DFT results

1. α-quartz SiO2 [P3_221, No. 154], S_O–N_O complex, charge +1, C1 symmetry: DFT (r2SCAN) bond length r(N–S) in the defect centre 1.744 angstrom, net integrated spin magnetization 0 Bohr magnetons